Ca4Ga2N [I41/amd] by r2SCAN (remark: metallic, and in good metals electrons carry most of the heat) -> ratio of bulk modulus to shear modulus 1.39, vl 5.47 km s⁻¹, sound velocity vT (shear mode) 3.31 km s⁻¹, average sound velocity 3.66 km s⁻¹, T_Debye 383 K, minimum lattice contribution to the thermal conductivity 0.83 W m⁻¹ K⁻¹
La2GaSe [Cmcm] by r2SCAN+rVV10 (remark: metallic, and in good metals electrons carry most of the heat) -> ratio of bulk modulus to shear modulus 1.92, vl 4.16 km s⁻¹, sound velocity vT (shear mode) 2.31 km s⁻¹, average sound velocity 2.57 km s⁻¹, T_Debye 251 K, minimum lattice contribution to the thermal conductivity 0.53 W m⁻¹ K⁻¹
Cs₂GeP₄O₁₃ [P1̄, No. 2] by r2SCAN -> ratio of bulk modulus to shear modulus 1.59, vl 4.08 km s⁻¹, sound velocity vT (shear mode) 2.39 km s⁻¹, average sound velocity 2.65 km s⁻¹, T_Debye 317 K, minimum lattice contribution to the thermal conductivity 0.80 W m⁻¹ K⁻¹
ScCa₂SbO₆ [C2/m, No. 12] by r2SCAN -> ratio of bulk modulus to shear modulus 1.85, vl 7.82 km s⁻¹, sound velocity vT (shear mode) 4.39 km s⁻¹, average sound velocity 4.88 km s⁻¹, T_Debye 630 K, minimum lattice contribution to the thermal conductivity 1.7 W m⁻¹ K⁻¹